Computed values

rhombohedral SiSn (space group R-3m) by r²SCAN+rVV10 (remark: doubtful) -> DOS near E<sub>F</sub> (about ±0.4 eV) 0.192 states/eV per atom